* reduced-density amorphous InGaZnO₄ (ρ = 5.53 g cm⁻³), O atom (bonded to 1 Ga and 2 Zn at 1.81 to 1.93 Å), quenched structure 8, no defects: HSE06 on r2SCAN geometries (remark: such values missed their lab check; a learned potential made the glass) ¹⁷O C_Q 4.48 MHz